Calculated properties

According to PBEsol+DMFT, CoAl$_{2}$ (Fm$\bar{3}$m, No. 225) has a largest screened d-shell local moment in the paramagnetic phase of 0.129 Bohr magnetons, a max. d-shell μ$_{inst}$ of 1.304 Bohr magnetons and a mass enhancement factor of 1.257.

At the PBEsol+DMFT level, LaNbB$_{4}$ (P6/mmm, No. 191) shows a largest screened d-shell local moment in the paramagnetic phase of 0.000 Bohr magnetons, a max. d-shell μ$_{inst}$ of 1.666 Bohr magnetons and a mass enhancement factor of 1.030.

At the PBEsol+DMFT level, TaRuFeAl (F$\bar{4}$3m, No. 216) shows a largest screened d-shell local moment in the paramagnetic phase of 0.054 Bohr magnetons and a max. d-shell μ$_{inst}$ of 1.643 Bohr magnetons.

According to PBEsol+DMFT, Fe$_{3}$Sn$_{2}$ (R$\bar{3}$m, No. 166) ((0001) in-plane biaxial strain of -3%) has a largest screened d-shell local moment in the paramagnetic phase of 1.404 Bohr magnetons, a max. d-shell μ$_{inst}$ of 2.116 Bohr magnetons and a mass enhancement factor of 3.498.

At the PBEsol+DMFT level, HfFePb (Pnma, No. 62) shows a largest screened d-shell local moment in the paramagnetic phase of 0.500 Bohr magnetons, a max. d-shell μ$_{inst}$ of 1.825 Bohr magnetons and a mass enhancement factor of 1.486.

At the PBEsol+DMFT level, VGe2 (Pnma) shows a largest screened d-shell local moment in the paramagnetic phase of 0.366 Bohr magnetons, a max. d-shell μ$_{inst}$ of 1.929 Bohr magnetons and a mass enhancement factor of 1.326.

At the PBEsol+DMFT level, Mo2FeB2 (P4/mbm) shows a largest screened d-shell local moment in the paramagnetic phase of 1.602 Bohr magnetons and a max. d-shell μ$_{inst}$ of 2.203 Bohr magnetons.

At the PBEsol+DMFT level, Zr3NiGe2Si2 (Pmm2) shows a largest screened d-shell local moment in the paramagnetic phase of 0.035 Bohr magnetons, a max. d-shell μ$_{inst}$ of 0.974 Bohr magnetons and a mass enhancement factor of 1.029.

At the PBEsol+DMFT level, W$_{2}$NbAl$_{5}$ (I4/mmm, No. 139) shows a largest screened d-shell local moment in the paramagnetic phase of 0.085 Bohr magnetons, a max. d-shell μ$_{inst}$ of 1.722 Bohr magnetons and a mass enhancement factor of 1.026.

According to PBEsol+DMFT, FePb$_{2}$C$_{6}$As$_{6}$ (P$\bar{3}$1m, No. 162) has a largest screened d-shell local moment in the paramagnetic phase of 0.352 Bohr magnetons, a max. d-shell μ$_{inst}$ of 1.609 Bohr magnetons and a mass enhancement factor of 1.116.

At the PBEsol+DMFT level, V$_{3}$FeAl$_{2}$C$_{2}$ (P3m1, No. 156) ((0001) in-plane biaxial strain of -2%) shows a largest screened d-shell local moment in the paramagnetic phase of 0.884 Bohr magnetons, a max. d-shell μ$_{inst}$ of 1.883 Bohr magnetons and a mass enhancement factor of 1.784.

According to PBEsol+DMFT, Ta2AgCo3Ni2 (Cmmm) has a largest screened d-shell local moment in the paramagnetic phase of 0.063 Bohr magnetons, a max. d-shell μ$_{inst}$ of 1.426 Bohr magnetons and a mass enhancement factor of 1.148.